{"compound": "H₃CO/F-terminated Si dimer (H₃CO–Si–Si–F)", "method": "r²SCAN ΔSCF with a full core hole", "Si 2p CLS (right atom) [eV]": 0.92}
{"compound": "H3C–Si–CH2–Si–H dimers at −1% strain", "method": "VASP (PBE, half hole)", "Si 2p CLS (right atom) [eV]": 0.48}
{"compound": "H–Si–CH₂–Si–Br surface dimer (ε = +1%)", "method": "Quantum ESPRESSO (PBE, equivalent core)", "Si 2p CLS (right atom) [eV]": 0.90}
{"compound": "surface of F–Si(O)–CH₂–Si–Br dimers subjected to a strain of +1%", "method": "r²SCAN ΔSCF with a full core hole", "Si 2p CLS (right atom) [eV]": 1.04}
{"compound": "surface composed of F–Si–NH–Si–Br dimers", "method": "VASP (PBE, initial state)", "Si 2p CLS (right atom) [eV]": 0.77}
{"compound": "Cl–Si(O)–S–Si–OH dimer under +1.5% strain", "method": "Quantum ESPRESSO (PBE, equivalent core)", "Si 2p CLS (right atom) [eV]": 1.13}
{"compound": "H3C–Si–Si–CH3 dimers at −0.5% strain", "method": "VASP (PBE, half hole)", "Si 2p CLS (right atom) [eV]": 0.37}
{"compound": "NC–Si–CH2–Si–NH2 dimers at −1% strain", "method": "VASP (PBE, half hole)", "Si 2p CLS (right atom) [eV]": 0.63}
{"compound": "Si dimer terminated by Cl on the left atom and Br on the right", "method": "VASP (PBE, half hole)", "Si 2p CLS (right atom) [eV]": 0.67}
{"compound": "Si dimer terminated by F on the left atom and Cl on the right at a strain of +1%", "method": "Quantum ESPRESSO (PBE, equivalent core)", "Si 2p CLS (right atom) [eV]": 0.67}
{"compound": "dimer configuration H-Si(O)-S-Si-Cl strained by +1.5%", "method": "Quantum ESPRESSO (PBE, equivalent core)", "Si 2p CLS (right atom) [eV]": 1.23}
{"compound": "surface made up of Cl–Si(O)(O)–Si–OH dimers", "method": "Quantum ESPRESSO (PBE, equivalent core)", "Si 2p CLS (right atom) [eV]": 1.09}